First-principles data

formula & case & functional & remark & result \\
\hline
amorphous WO3 with 4.1 OH per nm² (a model of tungsten's native oxide), carrying the product of O-H* + Ru(cymene)(chd) → O-Ru(chd)(cymene·H)* & reaction Ru(chd)(cymene·H)* + H2 → RuH(chd)* + cymene·H2 (with further changes of bonds), 1.46 nm² cell, gas at 10 Pa & transition-state theory on HSE06-D3(BJ)//r2SCAN+rVV10 & not checked against measurements; one patch of a glass that a learned potential made; other bonds change too & Arrhenius activation energy for desorption of the gaseous product at 250 °C 1.54 eV; base-10 logarithm of the product desorption rate constant in s⁻¹ at 250 °C 4.8 \\
clean, unfunctionalized surface of amorphous HfO$_{2}$ & tetrakis(dimethylamido)hafnium adsorbed on a full inhibitor layer of aniline (bound by aniline → C6H6N* + H*; 1.7 per nm²), less one molecule per cell,, 1.19 nm² cell & HSE06-D3(BJ)//r2SCAN+rVV10 & not checked against measurements; one patch of a glass that a learned potential made; the reference layer relaxed to a lower form & E$_{ads}$ of the molecule (negative = bound) -3.33 eV \\